First-principles data

According to HISS, the (010) surface plane of As₂Au₄Ba (C2/m, #12) (13.2 Å film) has a VBM depth below vacuum of 4.1 eV.
At the PBEsol level, neutral antisite ruthenium on the tin sublattice in IrRuSnTi (I4̄m2, #119) (32-atom cell) shows an average DOS within approximately ±0.4 eV of the Fermi level of 0.423 states/eV per atom.
At the r2SCAN+D3(BJ)-ATM level, a titanium-on-zirconium substitution in B₆HfZr₂ (P6/mmm, #191) (1 in 12) shows an average DOS within approximately ±0.4 eV of the Fermi level of 0.096 states/eV per atom.
At the vdW-DF-cx level, the (001) surface plane of Ca₄In₂O (I4₁/amd, #141) (20.5 Å film) shows a vacuum work function of 2.6 eV.
At the PBEsol level, the (100) surface plane of Cu₇Pd₃ (C2/m, #12) (12.9 Å film) shows a vacuum work function of 4.6 eV.
According to PBEsol, Bi₂CaF₈ (I4/mmm, #139) has a conduction-band effective mass of 0.52 m_0.
According to HSE06, a neutral Te vacancy (site 6 of 8) in SnGeTe2 (Cm) (48-atom cell, from the pure elements) has a formation energy E_f of 2.4 eV.
At the r²SCAN level, a neutral indium-site vacancy in Co₄InMn (F4̄3m, #216) (24-atom cell, from the pure elements) shows a formation energy E_f of 2.5 eV.
According to PBEsol, a neutral Ag-on-Y antisite (site 1 of 2) in Y3AgGa12 (P4/mmm) (32-atom cell) has an average DOS within approximately ±0.4 eV of the Fermi level of 0.378 states/eV per atom.
According to r²SCAN, AgS₈Sc₅ (F4̄3m, #216) has a calculated E_gap of 1.7 eV.
At the r2SCAN+rVV10 level, Ag₂Au₂Mg₂ScZr (P4̄m2, #115) shows an average DOS within approximately ±0.4 eV of the Fermi level of 0.516 states/eV per atom.
According to HSE06, a phosphorus-on-nitrogen substitution (site 3 of 5) in AlAsGa₅N₅ (Cm, #8) (1 in 15) has a substitution energy of 1.5 eV.
According to MS2, a carbon-on-nitrogen substitution (site 2 of 6) in AlGa₂N₃ (P3m1, #156) (16.7% C) (remark: doubtful) has a total magnetization of the cell of 0.235 μ_B and a maximum spin magnetic moment on a single atom of 0.072 μ_B.
At the PBEsol level, AlCeCu (P6̄2m, #189) shows an average DOS within approximately ±0.4 eV of the Fermi level of 2.909 states/eV per atom, a spin polarization near the Fermi level of 34.19 % and a maximum spin magnetic moment on a single atom of 0.419 μ_B.
At the HSE06 level, La2ScRh4P3 (P-4m2) shows an average DOS within approximately ±0.4 eV of the Fermi level of 0.359 states/eV per atom.
According to r²SCAN, the (100) surface plane of Co₃FeNi₂ (C2/m, #12) (10.4 Å film) has an average DOS within approximately ±0.2 eV of the Fermi level of 0.923 states/eV per atom, a spin polarization near the Fermi level of -70.32 % and a maximum spin magnetic moment on a single atom of 2.856 μ_B.